Calculated properties

Al9Ir2Ba [P6/mmm], element: Al by PBEsol, harmonic -> one-dimensional root mean square displacement of aluminum atoms at 298 K (PBEsol) 0.099 Å